First-principles data

According to r²SCAN+rVV10, the Ni(001)/P4mm-PbZr0.5Ti0.5O3(001)/Ni(001) junction in short circuit (17 cation planes thick, ending in PbO, ordered alloy, fcc Ni strained to fit the film, single domain, planes counted from the interface that the polarization points away from) (remark: not checked against measurements; an interface reacted) has an average cation Bader charge in cation layer 1 of 1.26 e, an average cation Bader charge in cation layer 2 of 2.43 e, an average cation Bader charge in cation layer 3 of 1.39 e, an average cation Bader charge in cation layer 4 of 2.46 e, an average cation Bader charge in cation layer 5 of 1.40 e and an average cation Bader charge in cation layer 6 of 2.45 e.

At the r2SCAN meta-GGA level, a Cu_i center in orthorhombic silicon carbodiimide nitride (Aea2) shows a shortest Cu–N bond length, q = +2 of 2.04 angstrom, a shortest Cu–N bond length, q = +1 of 2.07 angstrom, a shortest Cu–C bond length, q = -1 of 1.81 angstrom, a shortest Cu–C bond length, q = -2 of 1.90 angstrom and a shortest Cu–C bond length, q = -3 of 1.87 angstrom.

According to rev-vdW-DF2, NH2NH on Cp-precovered Ir(211) (1.6 Cp/nm²) (lateral cell area: 1.82 nm²) (remark: this method missed its lab check on clean surfaces) has a formation energy referenced to gas-phase NH3 and H2 of 0.32 eV.

At the r²SCAN+rVV10 level, the polar Pca2₁ phase of HfO2 with 6.25 cat.% Y and compensating vacancies on 1.56% of O sites ((001) thin film, in-plane biaxial strain -1%, one Hf30Y2O63 quasirandom supercell, homogeneous ferroelectric switching with the path passing through the tetragonal polymorph) shows an average displacement of the anions with respect to the cations of 0.547 angstrom and an effective anion charge averaged over the switching path of -1.98 e.

According to PBEsol ΔSCF on HSE06 geometries, an O atom (bonded to 2 Al at 1.72 to 1.83 Å and 1 Zn at 1.92 Å; 0.6 Å into the amorphous Al2O3 from the interface) in a stack of a-Al2O3/a-In3GaZn2O8 stack (remark: atoms' shifts narrowly missed their lab check; one small model of the interface) has an O 1s chemical shift from the average binding energy in the bulk-like region of the amorphous Al2O3 of -0.51 eV, an O 1s BE shift due to initial-state effects, relative to the average BE inside the a-Al2O3 layer of -0.12 eV and a final-state screening component of the O 1s XPS shift from the mean line in the bulk-like region of the amorphous Al2O3 of -0.39 eV.

According to r²SCAN+rVV10//rev-vdW-DF2, the reaction SiH2I2* → SiHI2* + H* on Si-terminated Mo3Si(110) precovered with 3.7 N(CH3)2 per nm² (1.35 nm² cell) (remark: not checked against measurements; the layer rearranges into a higher form than its reference, and a lower one may exist; the search may have missed a lower arrangement of the layer) has a reaction energy for separately adsorbed reactants and products of 0.01 eV.

According to RPBE on rescaled r²SCAN geometries, the defect complex of Ge_Si with off-centre O_Ni in orthorhombic nickel monosilicide (Pnma) (MnP-type lattice, 96-site simulation cell, pair at r = 4.58 Å, nominal site separation 4.04 Å, coordination shells share no host atoms, 3 Si around O) (remark: not checked against measurements; may include binding to the vacancy beside O) has an E_bind (> 0 attractive, < 0 repulsive) of 0.009 eV.

At the binary-encounter-Bethe (BEB) theory on G0W0 levels//ωB97X-D3(BJ) level, gaseous MgCl(NEtMe) (name: chloro(ethylmethylamido)magnesium) (remark: not checked against measurements) shows a total cross section for ionization by electron impact at 50 eV of 17.1 Å², a total cross section for ionization by electron impact at 70 eV of 17.7 Å², a total cross section for ionization by electron impact at 100 eV of 17.0 Å², a total cross section for ionization by electron impact at 200 eV of 13.1 Å², a total cross section for ionization by electron impact at 500 eV of 7.53 Å² and a total cross section for ionization by electron impact at 1000 eV of 4.52 Å².

At the RPBE level, Ni_1 on Cu(110) (remark: the same calculation in r2SCAN+rVV10 missed its lab check on metal adatoms) shows an adsorption energy relative to the free atom (negative = bound) of -3.278 eV.

According to PBEsol ΔSCF on r²SCAN+rVV10 geometries, a surface Zn atom (bonded to 3 O, and to N of the adsorbate; 1.2 Å below the adsorbate-free surface's top heavy atom; one of 2 alike) beside the adsorbed product of the step OH* + NH3 → NH2* + H2O on hydroxylated w-ZnO(0001) with a bridging OH coverage of 5.6 nm⁻² (at a coverage of 0.92/nm²) (remark: the slab has an unscreened polarization field; the slab's own field lowers the top's lines by roughly 0.2 eV against the substrate's; the product may have lower forms) has a Zn 2p3/2 BE shift from the substrate signal of 0.10 eV.

At the optB88-vdW//rev-vdW-DF2 level, the reaction Al(C2H5)2(acac)* → Al(C2H5)2* + acac* on Al-terminated NiAl(100) (acac: acetylacetonate) (remark: this method puts whole depositions too far uphill) shows a reaction energy for separately adsorbed reactants and products of 0.16 eV.

According to rev-vdW-DF2, an ordered monolayer of the phosphonic acid C6H2F5O3P (R-PO(OH)2 → RPO3H* + ½ H2, R = pentafluorophenyl) on adsorbate-free TiN(100) (2.8 molecules/nm², 1 per cell) (remark: this kind of calculation missed its lab check) has a SAM thickness (uncoated surface's top atom to molecules' top atom, H atoms excluded) of 7.3 angstrom.

At the binary-encounter-Bethe (BEB) theory on Hartree-Fock orbitals with an ωB97M-V threshold level, gaseous BCl2(OH) (name: dichloro(hydroxy)borane) (remark: this method missed its lab check) shows a maximum total electron-impact ionization cross section of 9.00 Å².

According to B3LYP-D4/C-PCM, TS2 for aqueous Si–O hydrolysis of Si(OSiH3)2(OH)-OH (SiO2 cluster model) by H2O (3 further explicit waters, in pure water, associative path; at this point: 2 H transfers) has a Si–O distance to the leaving group of 1.702 angstrom and an imaginary frequency magnitude of 645 cm⁻¹.

At the HSE06-D3(BJ)//r²SCAN+rVV10 level, the reaction Cl* + H* → HCl(g) (recombinative desorption) at the two atoms of the upper terrace's last dimer (Si-Cl and Ge-H) on otherwise adsorbate-free Si(001)-(2×1) slab containing rebonded SB steps (lateral cell area of 4.73 nm²) (remark: not checked against measurements; a bare dimer is flat rather than buckled in some state; a structure isn't fully relaxed; other bonds change too; the steps were kept buckled, though a level form with spins is lower in some methods) shows a reaction energy ΔEr to the isolated products of 2.38 eV.

According to r²SCAN+rVV10, the band of the Si-O stretch of OH bonded to Si (mixed with the motion of the slab's own bonds; the higher in wavenumber of 2 such; 2 modes per cell) at the reacting site after the step O-SiMe3* + SiCl4 → O-SiCl3* + SiMe3Cl (earlier: SiMe3(NMe2) binds at O-H and loses NMe2 as HNMe2) on α-cristobalite SiO2(101) surface with 4.9 single silanol groups per nm² (A_cell = 1.6 nm²) (remark: not checked against measurements; the product may have lower forms) has an IIR per cell (E ⊥ surface) of 20 km/mol.